First-principles data

Q: What does rev-vdW-DF2 give for solid Al2(C12H18N2O2)(Me)4 (C12H18N2O2 has SMILES CC([O-])=CC(C)=NCCN=C(C)C=C(C)[O-]) (1 formula unit per primitive cell of the P1̄ molecular crystal)?
A: The average Al–O bond length is 1.822 Å, the average Al–N bond length is 1.942 Å, the average Al–C bond length is 1.980 Å, the smallest intermolecular C–H separation is 2.66 Å, the intermolecular d_min(H···H) is 2.21 Å and the smallest intermolecular O–H separation is 2.53 Å.

Task: estimate the rev-vdW-DF2 result for solid Al2(C8H5F3NO)2(OtBu)4 (C8H5F3NO has SMILES [O-]C(=Cc1ccccn1)C(F)(F)F) (molecular crystal, space group P21/c, Z = 4 in the primitive cell).
Answer: average Al–O bond length 1.832 Å, average Al–N bond length 2.094 Å, intermolecular d_min(H···H) 2.13 Å, smallest intermolecular C–H separation 2.78 Å and smallest intermolecular F–H separation 2.48 Å

Q: What does rev-vdW-DF2 give for solid Al2(OtBu)6 (molecular crystal, space group P-1, 1 formula unit per primitive cell, hypothetical packing copied from the In analogue, an ordered model of a disordered crystal)?
A: The average Al–O bond length is 1.780 Å, the intermolecular d_min(H···H) is 2.21 Å, the smallest intermolecular C–H separation is 2.85 Å and the intermolecular d_min(C···C) is 3.72 Å.